DFT results

With r2SCAN, we obtain for Ca$_{7}$H$_{12}$Cl$_{2}$ (space group P$\bar{6}$) (evaluated at temperature T = 600 K) a median free path of the heat carriers of 12 nm, a median velocity of the phonons responsible for heat conduction of 3.6 km s⁻¹ and a median lifetime of the phonons responsible for heat conduction of 3.2 ps.

Calculations on the sodium silver oxide Na$_{3}$AgO$_{2}$ (space group Ibam) with r2SCAN yield an average on-site force constant of Na of 64 N/m, an average on-site force constant of Ag of 151 N/m and an average on-site force constant of O of 116 N/m.